First-principles data

* orthorhombic chromium ruthenium oxide (CrRuO4) in Cmmm, No. 65: r2SCAN+U states at the Fermi level per eV per atom of its element (Cr 3d) 0.47, states at the Fermi level per eV per atom of its element (Ru 4d) 0.69, states at the Fermi level per eV per atom of its element (O 2p) 0.21
* Y3PdIn3Si2 in P-62m: r²SCAN states at the Fermi level per eV per atom of its element (Y 4d) 0.62, states at the Fermi level per eV per atom of its element (Pd 4d) 0.29, states at the Fermi level per eV per atom of its element (In 5s) 0.079, states at the Fermi level per eV per atom of its element (In 5p) 0.23, states at the Fermi level per eV per atom of its element (Si 3p) 0.18
* monoclinic Ba<sub>2</sub>Sr<sub>3</sub>Au<sub>4</sub> in P2<sub>1</sub>/c, monoclinic: r²SCAN states at the Fermi level per eV per atom of its element (Ba 5d) 0.80, states at the Fermi level per eV per atom of its element (Sr 4d) 0.53, states at the Fermi level per eV per atom of its element (Au 5d) 0.033
* orthorhombic Ca<sub>2</sub>PtB<sub>10</sub> in Pbam, orthorhombic: r²SCAN states at the Fermi level per eV per atom of its element (Ca 3d) 0.042, states at the Fermi level per eV per atom of its element (Pt 5d) 0.063, states at the Fermi level per eV per atom of its element (B 2p) 0.039
* Sc5ZrCu4 in P4/mmm: r²SCAN states at the Fermi level per eV per atom of its element (Sc 3d) 0.76, states at the Fermi level per eV per atom of its element (Zr 4d) 1.25, states at the Fermi level per eV per atom of its element (Cu 3d) 0.090
* SrPd4Bi2 in P42/mnm: r²SCAN states at the Fermi level per eV per atom of its element (Sr 4d) 0.29, states at the Fermi level per eV per atom of its element (Pd 4d) 0.32, states at the Fermi level per eV per atom of its element (Bi 6s) 0.017, states at the Fermi level per eV per atom of its element (Bi 6p) 0.54
* tetragonal Ti<sub>2</sub>InSb<sub>3</sub> in P-4m2, tetragonal: r²SCAN states at the Fermi level per eV per atom of its element (Ti 3d) 0.49, states at the Fermi level per eV per atom of its element (In 5s) 0.027, states at the Fermi level per eV per atom of its element (In 5p) 0.10, states at the Fermi level per eV per atom of its element (Sb 5s) 0.011, states at the Fermi level per eV per atom of its element (Sb 5p) 0.12
* cubic Zr<sub>6</sub>GaSn in Pm-3, cubic: r²SCAN states at the Fermi level per eV per atom of its element (Zr 4d) 0.99, states at the Fermi level per eV per atom of its element (Ga 4s) 0.032, states at the Fermi level per eV per atom of its element (Ga 4p) 0.23, states at the Fermi level per eV per atom of its element (Sn 5s) 0.036, states at the Fermi level per eV per atom of its element (Sn 5p) 0.29
* orthorhombic osmium diboride: r²SCAN states at the Fermi level per eV per atom of its element (Os 5d) 0.34, states at the Fermi level per eV per atom of its element (B 2p) 0.087
* ScNiZn4 in Pmma: r²SCAN states at the Fermi level per eV per atom of its element (Sc 3d) 0.83, states at the Fermi level per eV per atom of its element (Ni 3d) 0.42, states at the Fermi level per eV per atom of its element (Zn 3d) 0.009
* orthorhombic Hf<sub>4</sub>SiC<sub>2</sub> in Cmcm, orthorhombic: r²SCAN states at the Fermi level per eV per atom of its element (Hf 5d) 0.46, states at the Fermi level per eV per atom of its element (Si 3p) 0.18, states at the Fermi level per eV per atom of its element (C 2p) 0.092
* monoclinic Fe<sub>2</sub>Pd<sub>4</sub>Pt<sub>3</sub> in C2/m, monoclinic: r²SCAN states at the Fermi level per eV per atom of its element (Fe 3d) 0.84, states at the Fermi level per eV per atom of its element (Pd 4d) 0.60, states at the Fermi level per eV per atom of its element (Pt 5d) 0.67
* hexagonal Cu<sub>2</sub>Au<sub>7</sub> in P-62m, hexagonal: r²SCAN states at the Fermi level per eV per atom of its element (Cu 3d) 0.091, states at the Fermi level per eV per atom of its element (Au 5d) 0.077
* tetragonal CuAg<sub>3</sub>Zn<sub>4</sub> in P4/mmm, tetragonal: r²SCAN states at the Fermi level per eV per atom of its element (Cu 3d) 0.062, states at the Fermi level per eV per atom of its element (Ag 4d) 0.034, states at the Fermi level per eV per atom of its element (Zn 3d) 0.005
* tetragonal NbVMn<sub>2</sub> in P4/mmm, tetragonal: r²SCAN states at the Fermi level per eV per atom of its element (Nb 4d) 0.77, states at the Fermi level per eV per atom of its element (V 3d) 0.40, states at the Fermi level per eV per atom of its element (Mn 3d) 0.60
* orthorhombic TiCoAs in Pnma, orthorhombic: r²SCAN states at the Fermi level per eV per atom of its element (Ti 3d) 0.21, states at the Fermi level per eV per atom of its element (Co 3d) 0.31, states at the Fermi level per eV per atom of its element (As 4s) 0.001, states at the Fermi level per eV per atom of its element (As 4p) 0.027
* trigonal Ca<sub>3</sub>Ag<sub>2</sub>Sn in P-3m1, trigonal: r²SCAN states at the Fermi level per eV per atom of its element (Ca 3d) 0.29, states at the Fermi level per eV per atom of its element (Ag 4d) 0.019, states at the Fermi level per eV per atom of its element (Sn 5s) 0.024, states at the Fermi level per eV per atom of its element (Sn 5p) 0.18
* monoclinic Y<sub>2</sub>Co<sub>2</sub>In<sub>3</sub> in C2/m, monoclinic: r²SCAN states at the Fermi level per eV per atom of its element (Y 4d) 0.70, states at the Fermi level per eV per atom of its element (Co 3d) 0.46, states at the Fermi level per eV per atom of its element (In 5s) 0.037, states at the Fermi level per eV per atom of its element (In 5p) 0.29
* monoclinic Sr<sub>3</sub>Rh<sub>4</sub>Cu<sub>2</sub> in C2/m, monoclinic: r²SCAN states at the Fermi level per eV per atom of its element (Sr 4d) 0.18, states at the Fermi level per eV per atom of its element (Rh 4d) 0.75, states at the Fermi level per eV per atom of its element (Cu 3d) 0.15
* tetragonal EuYb<sub>2</sub>SbBr<sub>3</sub> in P4/mmm, tetragonal: r2SCAN+rVV10 states at the Fermi level per eV per atom of its element (Eu 5d) 0.015, states at the Fermi level per eV per atom of its element (Eu 4f) 0.037, states at the Fermi level per eV per atom of its element (Yb 5d) 0.011, states at the Fermi level per eV per atom of its element (Yb 4f) 0.28, states at the Fermi level per eV per atom of its element (Sb 5s) 0.00, states at the Fermi level per eV per atom of its element (Sb 5p) 0.011
* Ca8SnGe2 in C2/m: r²SCAN states at the Fermi level per eV per atom of its element (Ca 3d) 0.41, states at the Fermi level per eV per atom of its element (Sn 5s) 0.019, states at the Fermi level per eV per atom of its element (Sn 5p) 0.19, states at the Fermi level per eV per atom of its element (Ge 4s) 0.013, states at the Fermi level per eV per atom of its element (Ge 4p) 0.11
* cubic Ba<sub>2</sub>BiMgO<sub>6</sub> in Fm-3m, cubic: r²SCAN states at the Fermi level per eV per atom of its element (Ba 5d) 0.038, states at the Fermi level per eV per atom of its element (Bi 6s) 0.00, states at the Fermi level per eV per atom of its element (Bi 6p) 0.015, states at the Fermi level per eV per atom of its element (O 2p) 0.88
* orthorhombic Cs<sub>2</sub>Mn<sub>2</sub>Cl<sub>7</sub> in Cmmm, orthorhombic: r2SCAN+U+rVV10 states at the Fermi level per eV per atom of its element (Mn 3d) 0.14, states at the Fermi level per eV per atom of its element (Cl 3p) 0.068
* Sr2Pd5Ag5 in Pmmm: r²SCAN states at the Fermi level per eV per atom of its element (Sr 4d) 0.15, states at the Fermi level per eV per atom of its element (Pd 4d) 0.23, states at the Fermi level per eV per atom of its element (Ag 4d) 0.030